First-principles data

Formula, Case, Method, Remark, "Al 2p3/2 core ionization energy (relative to the vacuum level of the surface with no adsorbate, calibrated using one experimental peak) [eV]"
a-Al2O3 functionalized with OH at 7.2 groups/nm², "surface Al atom (bonded to 4 O, and to N of the adsorbate; 1.7 Å below the adsorbate-free surface's top heavy atom) beside intact adsorbed ZrCp(NMe2)3, areal coverage of 0.45 per square nanometer", r²SCAN ΔSCF on r²SCAN+rVV10 geometries, "its lab check passed, but had no case like this; one small patch, and a learned potential made the glass; the surface is metastable, as it has a lower form; its calibration, in a metal, may not carry over; at best metastable, as a reacted form is lower; a bond of the surface opens", 79.49